We ran DFT-r2SCAN on B at the Σ5 (210)[001] symmetric tilt grain boundary in fcc Rh (interstitial, 1.24 solute atoms per nm²) and found that its nearest-neighbor B-Rh distance (shortest) is 2.05 Å, its QTAIM (Bader) atomic charge of the B solute is 0.25 e and its segregation-induced normal expansion of the grain boundary, relative to the undecorated boundary is 0.07 Å. We ran transition-state theory on rev-vdW-DF2//r2SCAN+rVV10 on trichloro(cyclopentadienyl)hafnium adsorbed on clean (110) facet of Mo (surface cell area 1.12 nm²) (remark: this method missed its lab check on desorption; the adsorbed molecule has a nearly broken bond) and found that its molecular desorption activation energy from the local Arrhenius slope at 250 °C is 2.81 eV, its lg(k_des/s⁻¹), molecular desorption, T = 150 °C is -15.0, its lg(k_des/s⁻¹), molecular desorption, T = 250 °C is -8.6, its lg(k_des/s⁻¹), molecular desorption, T = 350 °C is -4.2 and its lg(k_des/s⁻¹), molecular desorption, T = 450 °C is -1.1. We ran DD-RSH-CAM on F on O's site in α-quartz GeO2 in P3121 (remark: this method missed its lab check) and found that its highest stable charge state is 1 e and its lowest charge state that is stable is -1 e. We ran HSE06 on r2SCAN geometries on a Zn atom (bonded to 4 O; 3.19 Å from the defect) at interstitial H (charge +1; as a hydroxyl; nearest metals Zn at 2.3 Å, In at 2.3 Å, Zn at 2.4 Å, Ga at 2.7 Å and Zn at 3.0 Å) in amorphous multicomponent oxide with In, Ga and Zn cations in a mole ratio of 2:1:3 (remark: such values missed their lab check; a learned potential made the glass) and found that its zinc-67 quadrupolar coupling C_Q is 32.6 MHz. When LuRu in Pm-3m is calculated with r2SCAN + spin-orbit coupling + Boltzmann transport (remark: the same calculation in r2SCAN missed its lab check), the phonon-limited electrical resistivity at 295 K is 7.59 μΩ-cm, the phonon-limited electrical resistivity at 373 K is 9.68 μΩ-cm and the phonon-limited electrical resistivity at 673 K is 17.0 μΩ-cm. We ran PBEsol on r2SCAN geometries on the mean line of the regular N atoms inside the electrode in a stack of metal-insulator-metal stack of monoclinic (010) HfO2 with (001) TiN electrodes and an additional oxygen dose of 3.7 × 10¹⁴ atoms/cm² (remark: one small model of the interface) and found that its σ of the initial-state N 1s core-level shifts over atoms is 0.01 eV. When NiSi in Pnma is calculated with PBEsol on r2SCAN geometries, the enthalpy of formation is -0.59 eV per atom. Experiment gives it a formation enthalpy of -20.6 kcal/mol (298 K). We ran DFT-HSE06 on an O vacancy holding one H (charge 0; as H on metal; the missing O was bonded to 4 In; nearest metals In at 1.9 Å, In at 2.3 Å, Zn at 2.6 Å, In at 2.8 Å and In at 2.9 Å) in amorphous multicomponent oxide with In, Ga and Zn cations in a mole ratio of 10:1:1 (remark: not checked against measurements; a learned potential made the glass; it may ionize in a larger cell) and found that its excess energy over the mean of the next higher and next lower charge states (positive means never the ground state) is 0.99 eV. When Ti(CH3C(CH3)O) adsorbed on Si-terminated C49-TiSi2(021) (axes a < c < b) is calculated with RPBE//rev-vdW-DF2 (remark: the same calculation in rev-vdW-DF2 missed its lab check), the formation energy relative to Ti(s), CH4(g), H2O(g) and H2(g) is 1.34 eV. When a free-standing (112) film of 8 cation layers cut from tetragonal (P42/nmc) HfO2 (indexed on a 3.6 × 3.6 × 5.2 Å cell, with 1 × (3 O replaced by 2 N) on each face per 36 Å² cell) is calculated with r2SCAN+rVV10 (remark: not checked against measurements; the film left that phase as it relaxed, and what it became depends on the search), the mean Bader charge of the cations in cation layer 7 from the higher-vacuum-level face is 2.57 e and the mean Bader charge of the cations in cation layer 8 from the higher-vacuum-level face is 2.46 e. When the nearest metal to an H on metal at an O vacancy holding one H (charge +1) in amorphous InGaZnO4 quenched at 270 K/ps is calculated with HSE06 on r2SCAN geometries (remark: such values missed their lab check; a learned potential made the glass; some sites include a lasting rearrangement of the glass), the ⁷¹Ga nuclear quadrupole coupling constant C_Q (largest absolute value, 14 sites with Ga in that position) is 30.0 MHz, the standard deviation (1σ) of the magnitude of the ⁷¹Ga quadrupolar coupling constant C_Q over 14 sites where that atom is Ga is 7.9 MHz, the size of the quadrupole coupling C_Q of ⁷¹Ga (mean over the 9 sites where it's bonded to 3 O and 1 H) is 18.5 MHz and the size of the quadrupole coupling C_Q of ⁷¹Ga (mean over the 4 sites where it's bonded to 4 O and 1 H) is 14.5 MHz. When an O atom (bonded to 1 In, 1 Ga and 1 Zn at 1.84 to 2.17 Å) in amorphous multicomponent oxide with In, Ga and Zn cations in a mole ratio of 2:2:1 (defect-free, melt-quenched sample 3) is calculated with LAK on r2SCAN geometries (remark: such values missed their lab check; a learned potential made the glass; the sign means little, as η is near 1), the NQCC C_Q for ¹⁷O is 3.45 MHz. When an isolated pair of neutral S and Te atoms (lowest electronic state found, relative to the separate atoms) is calculated with scalar-relativistic r2SCAN (remark: not checked against measurements), the two-body interaction energy at 1.3 Å separation is 42.81 eV, the two-body interaction energy at 1.4 Å separation is 26.98 eV, the two-body interaction energy at 1.5 Å separation is 15.95 eV, the two-body interaction energy at 1.6 Å separation is 8.426 eV, the two-body interaction energy at 1.8 Å separation is 0.180 eV and the two-body interaction energy at 2 Å separation is -3.008 eV. We ran r2SCAN + T-matrix and Boltzmann transport on Sb on Ga's site in wurtzite GaN in P63mc (neutral, 1e20 defects/cm³, averaged over directions) (remark: this method missed its lab check) and found that its κph at 300 K for a 20 nm phonon-boundary scattering length is 15.4 W m⁻¹ K⁻¹, its κph at 300 K for a 100 nm phonon-boundary scattering length is 30.9 W m⁻¹ K⁻¹ and its κph at 300 K for a 1000 nm phonon-boundary scattering length is 50.3 W m⁻¹ K⁻¹. We ran DFT-r2SCAN on an O atom (bonded to 2 In, 1 Ga and 1 Zn; 3.89 Å from the defect) at an O vacancy holding one H (charge +1; as H on metal; the missing O was bonded to 1 Ga and 2 Zn; nearest metals Zn at 1.9 Å, Ga at 1.9 Å, Zn at 2.3 Å, Zn at 3.5 Å and In at 3.6 Å) in amorphous multicomponent oxide with In, Ga and Zn cations in a mole ratio of 1:1:4 (remark: such values missed their lab check; a learned potential made the glass) and found that its NQCC C_Q for ¹⁷O is 3.81 MHz and its EFG asymmetry parameter η is 0.43. When tetraisopropoxohafnium adsorbed on a full inhibitor layer of acetylacetone (enol) (bound by Hacac → C5H7O2* + ½ H2; 2.7 per nm²) on clean (111) facet of Cu (surface cell area 1.48 nm²) is calculated with transition-state theory on rev-vdW-DF2//r2SCAN+rVV10 (remark: not checked against measurements; the inhibitors move aside, over an unknown barrier; with estimated vibrations), the lg(k_des/s⁻¹), molecular desorption, T = 150 °C is 12.0.